Task: estimate the LDA result for a Hf-for-Ga substitution in wurtzite GaAs (space group P6_3mc) (6.25% Hf) (remark: doubtful).
Answer: total spin moment per cell 0.358 Bohr magnetons and maximum local spin moment 0.158 Bohr magnetons

Q: What does vdW-DF2 give for a hexagonal Ta2BP(11-20) slab (space group P6_3/mmc) (5.0 Å film)?
A: The electron work function is 4.39 eV.

Task: estimate the LDA result for a Sr-for-Ca substitution in rhombohedral CaCu3S3 (space group R-3) (1 in 8) (remark: doubtful: it includes the strain energy of another functional's geometry).
Answer: substitutional energy 0.15 eV

Task: estimate the GGA-PBEsol result for a neutral O vacancy (site 1 of 4) in Cs2V5O13 (space group I4mm) (40-atom cell, from the pure elements).
Answer: formation energy E_f 4.17 eV

Task: estimate the r2SCAN+rVV10 result for a hexagonal Ta2MoN3(11-20) slab (space group P-6m2) (4.4 Å film) (remark: doubtful: it includes the strain energy of another functional's geometry).
Answer: specific surface energy 3.24 J/m²

Q: What does r²SCAN give for a tetragonal CaNi2Ga2(100) slab (space group I4/mmm) (6.1 Å film)?
A: The specific surface energy is 1.18 J/m².

Q: What does GGA-PBEsol give for the (10-10) surface of Mg5Bi (space group P-62m) (4.8 Å film) (remark: doubtful)?
A: The density of states within about 0.2 eV of the Fermi energy is 0.759 states/eV per atom.

Q: What does PET-MAD-S 1.6 (machine-learned potential) give for monoclinic Cu4BeZnGe2Se6Te2 (space group Pm)?
A: The formation energy from the elements is -0.37 eV per atom.

Q: What does vdW-DF give for a monoclinic Rb4NiO4(010) slab (space group C2/m) (6.3 Å film)?
A: The maximum local spin moment is 0.971 Bohr magnetons.

Task: estimate the LDA result for rhombohedral Sc2Se3 (space group R-3m).
Answer: hole effective mass (harmonic mean over directions) 0.690 m_0

Task: estimate the v2-sregTM result for a tetragonal Zr4CN(110) slab (space group I4_1md) (5.4 Å film).
Answer: density of states within about 0.2 eV of the Fermi energy 0.872 states/eV per atom

Q: What does LDA give for a (100)-cut slab of FeNi4 (about 7 Å thick ({211} on the underlying cubic axes))?
A: The density of states within about 0.2 eV of the Fermi energy is 1.417 states/eV per atom, the spin polarization P close to the Fermi level is -75.05 % and the maximum local spin moment is 2.670 Bohr magnetons.

Q: What does LDA give for an Au-for-Cu substitution (site 4 of 4) in trigonal RhPt4Cu7 (space group P-3m1) (3.57% Au)?
A: The density of states within about 0.4 eV of the Fermi energy is 0.555 states/eV per atom.

Q: What does MACE-MPA-0 (machine-learned potential) give for tetragonal Zr4Cu3 (space group I4/mmm)?
A: The minimum optical phonon frequency ω_min at the Γ point (imaginary modes negative) is 70.46 cm⁻¹.

Q: What does HSE give for a vanadium-for-Cr substitution in tetragonal Cu2CrSe4 (space group P-42m) (1 in 4) (remark: doubtful: it includes the strain energy of another functional's geometry)?
A: The substitutional energy is -2.24 eV.

Task: estimate the SCAN+rVV10 result for a Zr-for-Nb substitution in orthorhombic NbVO5 (space group Pnma) (1 in 4) (remark: doubtful: it includes the strain energy of another functional's geometry).
Answer: substitutional energy 0.36 eV

Q: What does r²SCAN give for orthorhombic ordered Hf0.6Ti0.4C (space group Immm)?
A: The formation energy from the elements is -1.08 eV per atom.

Task: estimate the r²SCAN result for Ta4Cr3 (space group P6/mmm).
Answer: volume per atom 15.3 A^3/atom

Q: What does HSE give for Ag substituting for Pt in SrPtH4 (space group Immm) (1 in 6) (remark: doubtful: it includes the strain energy of another functional's geometry)?
A: The substitutional energy is 4.00 eV.

Q: What does PET-OMAD-S (machine-learned potential) give for LiAl5S4Se4 (space group P-42m)?
A: The Hill shear modulus is 24.33 GPa, the VRH Young's modulus is 60.05 GPa, the C11 is 68.55 GPa, the C12 is 40.45 GPa, the C13 is 21.76 GPa and the C33 is 47.44 GPa.

Q: What does HSE give for a neutral vacancy on the O sublattice (next to 1 Hf and 1 Mn) in trigonal Ba3Hf2MnO9 (space group P-3m1) (30-atom cell)?
A: The mean outward NN displacement Δr around the defect is 0.189 Å and the greatest distance moved by any host atom is 0.270 Å.

Task: estimate the GGA-PBEsol result for a neutral vacancy on the Si sublattice in orthorhombic NiSi (space group Pnma) (32-atom cell).
Answer: density of states within about 0.4 eV of the Fermi energy 0.297 states/eV per atom

Task: estimate the optB88-vdW result for a neutral As-on-P antisite (site 2 of 2) in La6As2P3Se (space group P-1) (36-atom cell).
Answer: density of states within about 0.4 eV of the Fermi energy 0.215 states/eV per atom

Task: estimate the HSE result for an orthorhombic Mn6Co5Ga(010) slab (space group Cmmm) (18.1 Å film) (remark: doubtful: it includes the strain energy of another functional's geometry).
Answer: specific surface energy 1.69 J/m²